rev-vdW-DF2 predicts that Ni in place of one Co atom 0.2 Å below the Al/Co-terminated CoAl(110) surface has a Ni height above the topmost atoms of the clean surface of -0.19 angstrom, a Ni off-centering distance of 0.02 angstrom, a distance between Ni and the closest Al atom of 2.41 angstrom, a distance between Ni and the closest Co atom of 2.79 angstrom, a partial charge on Ni from Bader analysis of -1.48 e and a maximum displacement of the host atoms of 0.03 angstrom. rev-vdW-DF2 gives Ni in place of one Mo atom 0.1 Å below the Mo/Si-terminated tetragonal MoSi2(110) surface a Ni height above the topmost atoms of the clean surface of -0.39 angstrom, a Ni off-centering distance of 0.29 angstrom, a distance between Ni and the closest Si atom of 2.33 angstrom, a partial charge on Ni from Bader analysis of -0.40 e and a maximum displacement of the host atoms of 0.07 angstrom. rev-vdW-DF2 gives Si-terminated IrSi(011) with one Ir atom 3.5 Å below the surface replaced by Ni (b < a < c setting) a Ni height above the topmost atoms of the clean surface of -3.48 angstrom, a Ni off-centering distance of 0.10 angstrom, a distance between Ni and the closest Si atom of 2.35 angstrom, a distance between Ni and the closest Ir atom of 2.76 angstrom, a partial charge on Ni from Bader analysis of -0.20 e and a maximum displacement of the host atoms of 0.13 angstrom. rev-vdW-DF2 predicts that the Ni_Si defect at a site 2.1 Å beneath the Ru/Si-terminated (110) surface of CsCl-structured RuSi has a Ni height above the topmost atoms of the clean surface of -2.14 angstrom, a Ni off-centering distance of 0.04 angstrom, a distance between Ni and the closest Ru atom of 2.47 angstrom, a distance between Ni and the closest Si atom of 2.88 angstrom, a partial charge on Ni from Bader analysis of 0.11 e and a maximum displacement of the host atoms of 0.11 angstrom. rev-vdW-DF2 gives a substitutional Ni atom in the top layer of Cu(100) (remark: run without spin, though it may be magnetic) a Ni height above the topmost atoms of the clean surface of -0.08 angstrom, a Ni off-centering distance of 0.08 angstrom, a distance between Ni and the closest Cu atom of 2.46 angstrom, a partial charge on Ni from Bader analysis of -0.10 e and a maximum displacement of the host atoms of 0.03 angstrom. rev-vdW-DF2 gives Ni in place of one Mo atom 0.7 Å below the stepped Mo(321) surface a Ni height above the topmost atoms of the clean surface of -0.95 angstrom, a Ni off-centering distance of 0.20 angstrom, a distance between Ni and the closest Mo atom of 2.46 angstrom, a partial charge on Ni from Bader analysis of -0.48 e and a maximum displacement of the host atoms of 0.07 angstrom. rev-vdW-DF2 gives Si-terminated TaSi2(10-12) with one Ta atom 1.2 Å below the surface replaced by Ni a Ni height above the topmost atoms of the clean surface of -1.58 angstrom, a Ni off-centering distance of 0.42 angstrom, a distance between Ni and the closest Si atom of 2.37 angstrom, a distance between Ni and the closest Ta atom of 2.86 angstrom, a partial charge on Ni from Bader analysis of -0.35 e and a maximum displacement of the host atoms of 0.66 angstrom. rev-vdW-DF2 predicts that a single Ni_Si defect 5.1 Å beneath the Si-terminated PtSi(011) surface (b < a < c setting) has a Ni height above the topmost atoms of the clean surface of -5.06 angstrom, a Ni off-centering distance of 0.25 angstrom, a distance between Ni and the closest Si atom of 2.43 angstrom, a distance between Ni and the closest Pt atom of 2.56 angstrom, a partial charge on Ni from Bader analysis of 0.04 e and a maximum displacement of the host atoms of 0.36 angstrom.